Calculated properties

formula; symmetry; case; functional; remark; result
TiN (100), bare; -; "reaction IMe → C5H8N2* (in which its C bonds to the surface's N; IMe = 1,3-dimethylimidazol-2-ylidene), slab cell with a surface area of 1.16 nm²"; optB88-vdW//r²SCAN+rVV10; r2SCAN+rVV10 missed its lab check on barriers; "ΔE‡ (from the adsorbed state) 0.85 eV; apparent activation energy relative to the separated reactants -0.68 eV"
α-quartz SiO2(0001) with 9.7 geminal silanols per nm²; -; reaction O-H* + HfCl4 → O-HfCl3* + HCl (first ligand exchange), lateral cell area of 1.44 nm²; transition-state theory on ωB97M-V//r²SCAN+rVV10; "r2SCAN+rVV10 missed its lab check on barriers; a higher saddle may lie on the way; the products lie above the transition state"; "log10 r (r in s⁻¹ per free site), from the gas phase at 1 Torr and 300 °C 3.9; log10 r (r in s⁻¹ per free site), from the gas phase at 1 Torr and 400 °C 3.4; log10[k(100 °C)/s⁻¹], starting from the adsorbed state 1.4; log10[k(200 °C)/s⁻¹], starting from the adsorbed state 3.7; log10[k(300 °C)/s⁻¹], starting from the adsorbed state 5.3; log10[k(400 °C)/s⁻¹], starting from the adsorbed state 6.3"
bare ruthenium(0001); -; "tricarbonyl(trimethylenemethane)ruthenium adsorbed on a full inhibitor layer of butanal (bound by butanal → C4H7O* + ½ H2; 3.8 per nm²), less one molecule per cell,, A = 1.57 nm², P = 10 Pa"; transition-state theory on r²SCAN+rVV10; "not checked against measurements; with estimated vibrations"; log10(equilibrium coverage) of the molecularly adsorbed species at 250 °C, as a fraction of sites and with reactions neglected -8.3
zinc-blende InP; F-43m; vacancy of In, net spin 2 μB at charge -1 and 1 μB at charge -2; DD-r²SCAN; "the same atoms are lower as another defect; the spin is unsure; the carrier changes its orbital on the way; from an extrapolated curve; such barriers missed their lab check, and real ones can be far lower"; "Marcus barrier height for electron trapping at the defect with charge -1 0.16 eV; activation barrier for capture of a hole at charge -2, Marcus model 0.14 eV"
the aqueous cleavage of the In-O bond of In(OH)2(H2O)-OIn(OH)2(H2O) (a cluster model of In2O3) by HCl; -; 3 further explicit waters, etchant at 1 mol/L, its parts already together, an alternative to the lowest path found, a path on which the metal first binds the new group; r²SCAN-D4/SMD//B3LYP-D4; "this method missed its lab check; the metal has fewer neighbors than in many solids, so may react far more easily than its film; the metal may hold too few waters; ωB97M-V's barriers on metals are below measured ones; forms with a further bridge, which can be much lower, were left out"; Gibbs energy of activation at 25 °C taken as the largest increase from the reactants or any preceding minimum 39.3 kJ mol⁻¹
tetragonal P42/nmc phase of HfO2 with La (12.5% of cation sites) and Ce (6.25% of cation sites), charge-balanced by vacancies on 3.12% of the O sublattice; -; fully relaxed Hf26La4Ce2O62 supercell, one special quasi-random structure; r²SCAN+rVV10; "not checked against measurements; the tetragonal cell is distorted, and is tetragonal only on average"; "shortest axis of the pseudocubic unit cell 5.132 Å; middle pseudocubic lattice parameter 5.164 Å; longest pseudocubic lattice constant 5.251 Å"
gas-phase dissociative electron attachment e⁻ + GeMeEt → GeEt + CH3⁻; -; -; PBE0-D3(BJ)//ωB97X-D3(BJ); not checked against measurements; 0 K thermochemical threshold energy 2.74 eV
the gas-phase dissociative electron attachment e⁻ + InMe(Me-amd) → InMe + Me-amd⁻; -; Me-amd: N,N'-dimethylacetamidinato; r²SCAN-D4//ωB97X-D3(BJ); not checked against measurements; 0 K thermochemical threshold energy 0.40 eV
nitrogen-on-oxygen substitutional defect in InGaZnO4 (amorphous, low density, 5.24 g/cm³); -; at an O site with original bond lengths of 1.81 and 1.85 Å (Ga–O) and 2.01 Å (Zn–O); r²SCAN; "a learned potential made the glass; not checked against measurements, and a related check on crystals missed; the RPA puts such levels lower in energy; one site in one model; may include the glass's own relaxation; includes a lasting rearrangement of the glass"; (+1/-1) thermodynamic transition level below the conduction band edge 0.74 eV
gaseous Bi(SiH3)2; -; name: bis(silyl)bismuth; ωB97M-V without VV10//ωB97X-D3(BJ); not checked against measurements; static electronic polarizability (αxx + αyy + αzz)/3 16.8 Å^3
gas-phase dissociative electron attachment e⁻ + CF3COMe → CF3⁻ + CH3CO; -; parent molecule: 1,1,1-trifluoroacetone; CCSD(T)//ωB97X-D3(BJ); not checked against measurements; 0 K thermochemical threshold energy 1.87 eV
adsorbed CO on the Si-terminated (112) surface of tetragonal WSi2; -; lateral cell area: 1.24 nm²; rev-vdW-DF2; not checked against measurements; E_ads per adsorbate at 0.8 nm⁻² (average, negative = bound) -0.85 eV
HfCl4 on an a-Si3N4 slab with 4.3 F and 4.3 NH groups per nm²; -; undissociated, 0.86 molecules/nm²; RPA@PBEsol//r²SCAN+rVV10; "not checked against measurements; one small patch, and a learned potential made the glass; the surface is metastable, as it has a lower form"; adsorption energy (negative if bound) -0.83 eV
Zr-substituted rutile TiO2 (1 Zr_Ti per 8-f.u. cell); -; (101) film coherently strained to SnO2, space group P1; HSE06 on r²SCAN+rVV10 geometries; "not checked against measurements; for one orientation of the dopants"; calculated energy gap 3.7 eV
clean GaAs(001) beta2(2x4); -; reaction Ga(CH3)3(g) → Ga(CH3)2* + CH3* (dissociative adsorption) at the two atoms of one dimer (bare As and bare As), top-layer dimer, 2.55 nm² cell; r²SCAN+rVV10; -; "TS distance between the Ga and As atoms that become bonded 4.20 Å; TS distance between the C and As atoms that become bonded 2.25 Å; d(Ga–C) at the TS (bond cleaved) 2.44 Å; lower bound on the imaginary frequency of the transition state 153 cm⁻¹"
aqueous cleavage of the Si-O bond of SiF2-O in the ring SiF2O(SiH2O)3 (a cluster model of SiO2) by acid hydrolysis with H3O⁺; -; 1 M etchant, 3 more waters treated explicitly, associative channel; ωB97M-V/C-PCM//B3LYP-D4; "this method missed its lab check; probably too high, as the hydronium must stay beside the bond"; "reactant-complex free energy at 25 °C, referenced to the free reactants 47.7 kJ mol⁻¹; Gibbs free energy of the first transition state (Si-O bond formation) relative to the separated reactants at 25 °C 89.8 kJ mol⁻¹; G_rel of the 1st intermediate (adduct, T = 25 °C, referenced to separated reactants) 85.6 kJ mol⁻¹; Gibbs energy ΔG of transition state 2 (transfer of hydrogen) relative to the infinitely separated reactants at 25 °C 105.5 kJ mol⁻¹; free energy of intermediate 2 (an adduct) with respect to the isolated reactants at 25 °C 92.5 kJ mol⁻¹; TS3 free energy referenced to the free reactants (H transfer, 25 °C) 96.7 kJ mol⁻¹"
Σ17 (223)[1-10] symmetric tilt grain boundary in L12 Al3Sc; -; -; LAK + Landauer transport; the same calculation in r2SCAN missed its lab check on pure metals' clean boundaries; "ASR (area-specific resistance) 1.59 fΩ m²; R̄ 46.8 %; Landauer G/A 0.2943 ×10¹⁵ S/m²"
Ru-doped Cu Σ5 (310)[001] symmetric tilt grain boundary (fcc); -; solute coverage of one atom per 0.81 nm²; r²SCAN; not checked against measurements; ΔE_seg,FS from substitutional bulk Cu, solute in as-cleaved position, negative if bound 0.62 eV
V_O + NH complex near the a-HfO2/a-In2O3 interface; -; in the amorphous In2O3, 2.4 Å away from interface 1; HSE06; "one site in one model; the passivant doesn't stay bonded at the defect; its depth differs with its charge; this method missed its lab check"; isotropic N-14 hyperfine coupling constant of the atom with the largest spin density, charge state +3 32.3 MHz
clean RuAl(110) slab; -; O atom (bonded to C, and to Al and Ru of the surface) of intact adsorbed EtCOOH, adsorption density 1.00 nm⁻²; r²SCAN ΔSCF on r²SCAN+rVV10 geometries; its lab check passed, but had no case like this; Fermi-referenced O 1s XPS binding energy calibrated to a single measured peak 531.37 eV
amorphous In-Zn oxide (In:Zn = 1:2); -; "O atom (neighbours Zn at 1.97 Å (which has 4 O), Zn at 2.03 Å (5 O), In at 2.18 Å (5 O), In at 2.26 Å (6 O); 2.44 Å from the defect) at interstitial H (charge 0; as H on metal; nearest metals Zn at 1.7 Å, Zn at 1.8 Å, In at 2.3 Å, In at 2.7 Å and Zn at 3.5 Å)"; HSE06 on r²SCAN geometries; "a learned potential made the glass; this form is never the stable one in HSE06"; "local s spin magnetization inside the PAW sphere 0.004 electrons; p spin population ρp inside the atom's PAW sphere 0.067 electrons"
gas-phase dissociative ionization e⁻ + Al(O)Me → AlMe⁺ + O + 2 e⁻; -; -; PBE0-D3(BJ)//ωB97X-D3(BJ); not checked against measurements; 0 K thermochemical threshold energy 12.70 eV
Os grown pseudomorphically on Al(111); -; 3-layer film; r²SCAN+rVV10; -; "surface work function 5.47 eV; minimum first-layer–substrate Al distance 2.63 Å; magnitude of the topmost atomic layer's Hirshfeld magnetic moment per atom (spin only) 0.00 μB; εd − EF (top layer) -1.71 eV"
hydrogenated amorphous silicon carbonitride (SiCN:H) with 39% H (modelled as Si36N22C28H54); -; reaction Si-N + HBr → Si-Br + H-N of one molecule with one Si-N bond, at one 1.77 Å bond picked for a low transition state, with the attacked Si bonded to 1 H, 1 N and 2 C, and the leaving N to 1 H and 2 Si at angles of 114° and 121° to the bond; r²SCAN+rVV10; "not checked against measurements; the glass is a bond-switching model"; E(pre-reaction complex) − E(empty glass) − E(free molecule) -0.43 eV